Calculated properties

[r²SCAN ΔSCF on r²SCAN+rVV10 geometries] α-cristobalite SiO2(101) surface with 4.9 single silanol groups per nm², C atom (in C7H12HfN; bonded to H, 2 C and Hf; one of 5 alike) of the adsorbed product of the step O-Hf(C5H5)(NMe2)2* + H2 → O-HfH(C5H5)(NMe2)* + HNMe2 (earlier: HfCp(NMe2)3 binds at O-H and loses NMe2 as HNMe2), coverage = 0.61/nm2 (remark: not checked against measurements; the product may have lower forms): core-level C 1s binding-energy shift (relative to C bonded to H, 2 C and Hf in gaseous HfCp(NMe2)3) = 0.41 eV, initial-state part of the C 1s shift (relative to C bonded to H, 2 C and Hf in gaseous HfCp(NMe2)3) = 0.83 eV, final-state (screening) part of the C 1s shift (relative to C bonded to H, 2 C and Hf in gaseous HfCp(NMe2)3) = -0.42 eV